Computed values

| crystal | space group | theory | remark | ΔH_mix relative to CoAl (Pm-3m) and CoFe (Pm-3m) [meV atom⁻¹] |
|---|---|---|---|---|
| trigonal Co3Al2Fe | P-3m1, no. 164 | DFT-PBE | doubtful | -5.928 |